- tungsten disulphide (Pa-3, #205): LDA (VWN) density of states within about 0.4 eV of the Fermi level 1.025 states/eV per atom